We ran r²SCAN with semicore states on a Ga atom (bonded to 4 O at 1.81 to 1.94 Å) in amorphous-phase Ga$_{2}$O$_{3}$ (pristine, quenched model 7) (remark: such values missed their lab check; a learned potential made the glass) and found that its C_Q(⁷¹Ga) is 15.8 MHz.
We ran transition-state theory on HSE06-D3(BJ)//r²SCAN+rVV10 on the reaction H2O(g) → OH* + H* (dissociative adsorption; OH goes to the Ga atom and H to the Sb atom) at two bonded surface atoms (bare Ga and bare Sb) on clean (110) surface of GaSb (lateral cell area of 1.58 nm²) (remark: r2SCAN+rVV10 missed its lab check on barriers) and found that its log10 of the gas-surface reaction rate in s⁻¹ per free site at a reactant gas pressure of 1 Torr and 400 °C is -3.0, its log10 of the gas-surface reaction rate in s⁻¹ per free site at a reactant gas pressure of 1 Torr and 550 °C is -1.9, its log10 of the gas-surface reaction rate in s⁻¹ per free site at a reactant gas pressure of 1 Torr and 700 °C is -1.1, its log10 k (s⁻¹) for barrier crossing from the adsorbed state, 400 °C is 1.9, its log10 k (s⁻¹) for barrier crossing from the adsorbed state, 550 °C is 3.9 and its log10 k (s⁻¹) for barrier crossing from the adsorbed state, 700 °C is 5.4.
We ran HISS on an N vacancy near the interface of a SiO$_{2}$ layer on the polar faces of GaN (0.7 Å into the GaN from interface 2, the N face, (000-1), of GaN against SiO2, total charge +1, reaction: among the atoms of the N vacancy + H2, a step that breaks Ga-H and Si-H and forms Ga-H and Si-H) (remark: one path at one site in one model; a more direct path may be much lower; the products have a lower arrangement; not checked against measurements) and found that its reverse energy barrier is 0.37 eV.
We ran PBEsol ΔSCF on r²SCAN+rVV10 geometries on an S atom (bonded to 2 H, and to Hf of the surface; donating an H bond to O) of intact adsorbed H2S on aminated monoclinic HfO2(001), with 3.8 bridging NH2 and 3.8 bridging OH per nm² (coverage 0.95 per nm²) (remark: not checked against measurements; the surface is metastable, as it has a lower form) and found that its ΔBE(S 2p3/2) vs. gas-phase H$_{2}$S (reference S bonded to 2 H) is -1.83 eV.
When the cleavage of the Al–N bond by H3PO4 in water for the AlCl2(H2O)-NH2 cluster model of AlN (plus 3 explicit H2O, etchant conc. 1 M, route beginning with attachment of the incoming group to the metal) is calculated with ωB97M-V/SMD//B3LYP-D4 (remark: this method missed its lab check; the metal has fewer neighbors than in many solids, so may react far more easily than its film; the metal may hold too few waters; ωB97M-V's barriers on metals are below measured ones), the gas-phase electronic energy term in the Gibbs free energy barrier ΔG‡ at 25 °C is 56.3 kJ/mol, the contribution of implicit solvation to the free energy of activation at 25 °C is 13.1 kJ/mol, the ΔZPE term of the free-energy barrier ΔG‡ at 25 °C is -5.5 kJ/mol, the thermal enthalpy term in the activation free energy at 25 °C is -0.5 kJ/mol and the -TΔS term in the Gibbs free energy barrier at 25 °C is 1.2 kJ/mol.
When a-In-Hf-O (In:Hf = 5:1) containing an H_i defect (sample #2, 155 atoms) is calculated with DD-PBE0 (remark: a learned potential made the glass; the activation energy is too high, to judge by measurements on In-Ga-Zn oxides), the effective long-range hopping barrier with the deepest site as energy zero, charge +1 is 1.25 eV.
We ran rev-vdW-DF2//r²SCAN+rVV10 on the reaction Pd* + 2 Cl* + CF3COOH(g) → Pd vacancy + PdCl(CF3COO)(g) + HCl(g) at a top Pd atom (originally bonded to 4 Cl) on alpha-PdCl$_{2}$(110) (A = 1.55 nm² per surface cell) (remark: r2SCAN+rVV10 missed its lab check on which materials etch) and found that its overall reaction energy per atom removed is 4.76 eV.
We ran TASK on r²SCAN geometries on Cd-doped Si (Fd-3m, 3.9×10²⁰ cm⁻³, 0.781 at.% substitutional Cd) (non-SOC calculation, ordered array of neutral impurities, host at its undoped r2SCAN lattice constants) (remark: not checked against measurements; its carriers are neither clearly free nor bound; the valence band edge is ill-defined) and found that its theoretical average position of the spin-minority impurity-derived gap band with respect to the valence band top is 0.31 eV, its theoretical offset from the valence band maximum to the lower edge of the minority-spin in-gap dopant band is 0.17 eV, its theoretical highest energy of the dopant-induced gap band in the minority spin channel with respect to the VBM is 0.48 eV, its fractional occupancy of the in-gap impurity band in the minority-spin channel is 12 %, its degree of localisation on Cd of the minority-spin impurity band in the gap is 18 % and its contribution from the neighbours of Cd to the impurity band in the band gap (minority spin) is 29 %.